{"compound": "RbEuS2(11-20) slab", "space_group": "No. 166", "system": "6.2 Å thick film", "method": "DFT-HSE06", "net moment [μB/atom]": 1.5}
{"compound": "Nb7Fe6 mu phase", "method": "DFT-PBEsol", "net moment [μB/atom]": 0.5}
{"compound": "Ti4CN3(0 1 0) slab", "space_group": "No. 13", "system": "12.0 Å thick film", "method": "HSEsol", "theoretical band gap [eV]": 0.0}
{"compound": "Y4N2STe2", "space_group": "No. 12", "method": "DFT (LDA)", "mean electron mass [m_e]": 0.56}
{"compound": "MgScNi", "space_group": "Cmcm", "system": "(001) surface, 7.5 Å film", "method": "DFT-HSE06", "remark": "doubtful: it includes the strain energy of another functional's geometry", "surface energy [J/m2]": 1.3}
{"compound": "HfSnGe2O8", "space_group": "No. 44", "method": "DFT-r2SCAN", "lattice constant a [Å]": 6.504, "lattice constant b [Å]": 6.560, "lattice constant c [Å]": 6.110}
{"compound": "Sr6AsPSb2", "space_group": "No. 25", "method": "PET-MAD-S 1.6+D3(BJ) (machine-learned potential)", "energy of formation [eV/atom]": -1.3}
{"compound": "WMoGe2Si2", "space_group": "No. 38", "system": "Zr_W defect, 1 in every 6 substituted", "method": "MS2", "remark": "doubtful: it includes the strain energy of another functional's geometry", "substitution energy [eV]": -0.2}